DFT results

Q: What does HSE06 give for WMo2O8 (space group P-3m1)?
A: The theoretical band gap is 0.00 eV.

Task: estimate the r2SCAN+rVV10 result for MAX-phase Mn2GaC.
Answer: theoretical band gap 0.00 eV

Q: What does HSE06 give for Ag2HgGeSe4 (space group Pmn21)?
A: The theoretical band gap is 0.58 eV.

Task: estimate the HSEsol result for Hg27NS26 (space group F-43m).
Answer: theoretical band gap 0.00 eV

Q: What does r2SCAN give for LaRh3Sb2 (space group C2/m)?
A: The theoretical band gap is 0.00 eV.

Q: What does HSE06 give for GaGeO3 (space group R-3)?
A: The theoretical band gap is 1.28 eV.

Q: What does HSE06 give for olivine-type LiScGeO4?
A: The theoretical band gap is 5.98 eV.

Q: What does HSE06 give for CaRu15C64O64 (space group C2/m)?
A: The theoretical band gap is 1.84 eV.